1. HfRh₂Zn (Fm3̄m), neutral hydrogen interstitial (Hᵢ), 32-atom supercell: r²SCAN largest host-atom relaxation distance 0.121 Å
2. Ba₇Bi₃O₂ (I4/mmm), neutral boron interstitial (Bᵢ), 24-atom supercell: r²SCAN largest host-atom relaxation distance 0.960 Å
3. KH₃Cu₂S₂O₁₀ (C2/m), neutral native sulfur interstitial (Sᵢ), 36-atom supercell: r²SCAN largest host-atom relaxation distance 1.648 Å
4. Y₃Rh₂ (R3̄), neutral nitrogen interstitial (Nᵢ), 30-atom supercell: r²SCAN largest host-atom relaxation distance 0.233 Å
5. Na₂ZrF₆ (P3̄1m), neutral native zirconium interstitial (Zrᵢ), 27-atom supercell: r²SCAN largest host-atom relaxation distance 0.850 Å
6. In4GaBAs6 (P1), neutral As vacancy (site 5 of 6), 36-atom cell: r²SCAN largest host-atom relaxation distance 0.934 Å
7. MgZr₃N (Pmmm), neutral boron interstitial (Bᵢ), 30-atom supercell: r²SCAN largest host-atom relaxation distance 0.090 Å
8. antifluorite K₂IrBr₆, neutral native potassium interstitial (Kᵢ), 36-atom supercell: r²SCAN largest host-atom relaxation distance 1.460 Å
9. SrScPt₂In (I4̄m2), neutral carbon interstitial (Cᵢ), 25-atom supercell: r²SCAN largest host-atom relaxation distance 0.220 Å
10. hexagonal AgNiO₂ (P6₃/mmc), neutral nickel monovacancy (VNi), 32-atom supercell: r²SCAN (remark: doubtful: the cells may differ in a second way, such as a distortion that only some of them made, so their differences needn't come from the stated change) largest host-atom relaxation distance 0.131 Å
11. Ba₂MgAl₂As₄ (C2/m), neutral oxygen interstitial (Oᵢ), 36-atom supercell: r²SCAN largest host-atom relaxation distance 0.605 Å
12. AcHgO₆I (P312), neutral fluorine interstitial (Fᵢ), 27-atom supercell: r²SCAN largest host-atom relaxation distance 0.303 Å
13. ordered Sn₀.₅Ge₂.₅C (P1), neutral tin monovacancy (VSn), 32-atom supercell: r²SCAN largest host-atom relaxation distance 0.661 Å
14. CuCoCr₄S₈ (F4̄3m), neutral hydrogen interstitial (Hᵢ), 28-atom supercell: r²SCAN largest host-atom relaxation distance 0.091 Å
15. FeAs₂O (Pmc2₁), neutral native oxygen interstitial (Oᵢ), 32-atom supercell: r2SCAN+rVV10 largest host-atom relaxation distance 1.303 Å
16. BaIr₂Ga₉ (P6/mmm), neutral barium on the iridium site (BaIr), 24-atom supercell: r²SCAN largest host-atom relaxation distance 0.286 Å